Simulation summary

* Ba2S3 (I41md): r²SCAN+rVV10 modulus of rigidity (G) 18 GPa, modulus of elasticity in tension 46 GPa
* trigonal lithium niobate: derived from HSE06, and from the study of self-trapping (r²SCAN, with the carrier's self-interaction removed), with any spin-orbit correction calculated Eg (incl. any SOC shift) − STH level depth 2.99 eV
* Ca7HgSi8Te8O48 (P312): r²SCANh magnetic moment 0.0 μB per atom
* Hg4Se3S (P3221): G0W0@r²SCAN (with r²SCAN's spin-orbit coupling added) calculated smallest direct gap from G0W0 with spin-orbit coupling 1.72 eV, calculated direct QP gap minus fundamental QP gap (G_0W_0, SOC included) 0.00 eV
* GaIn3Sb4 (310) surface (P-43m, cubic): r²SCAN+rVV10 specific surface energy 0.7 J/m^2
* AsInS4 (I-4, tetragonal), anion: S: r²SCAN+rVV10 hydrolysis energy (forming H2S) 0.03 eV per H₂O
* GeMg3Se16Zn12 (I-4m2, tetragonal): r²SCANh magnetic moment 0.0 μB per atom
* GaNb3O9 (Pmc21, orthorhombic): r²SCANh magnetic moment 0.0 μB per atom